GGA-PBEsol predicts that D022 Ga3Nb (remark: without LO-TO splitting) has a highest-frequency Γ mode without LO–TO splitting of 255 1/cm.